| Crystal | System | Theory | Remark | Log10 of the equilibrium constant at 25 °C |
|---|---|---|---|---|
| the aqueous equilibrium [MoO(OH)3(H2O)] + C4H6O6 ⇌ [MoO(C4H4O6)(OH)(H2O)2] + H2O | ligand, in any protonation state: L-tartrate | r²SCAN-D4/SMD//B3LYP-D4 with 12 explicit outer waters | not checked against measurements, and ωB97M-V/SMD's mean absolute error on binding constants is 2.5 log units | 4.7 |
| the aqueous equilibrium [Ge(OH)5]⁻ + C2H6O2 ⇌ [Ge(C2H4O2)(OH)3]⁻ + 2 H2O | ligand, in any protonation state: ethylene glycol | ωB97M-V/C-PCM//B3LYP-D4 with no outer waters | not checked against measurements, and ωB97M-V/SMD's mean absolute error on binding constants is 9.3 log units | 3.6 |
| ligand exchange [Ge(OH)6]²⁻ + C2H5NO2 → [Ge(C2H3NO2)(OH)4]²⁻ + 2 H2O in water | ligand, in any protonation state: acetohydroxamate | LC-ωPBE-D3(BJ)/SMD//B3LYP-D4 with no outer waters | not checked against measurements, and ωB97M-V/SMD's mean absolute error on binding constants is 9.3 log units | 8.8 |
| complexation reaction [RuO(OH)4] + C2H5NO2 ⇌ [RuO3(C2H5NO2)(H2O)] + H2O in aqueous medium | ligand, in any protonation state: glycinate | ωB97M-V/C-PCM//B3LYP-D4 with no outer waters | not checked against measurements, and ωB97M-V/SMD's mean absolute error on binding constants is 9.3 log units | 0.0 |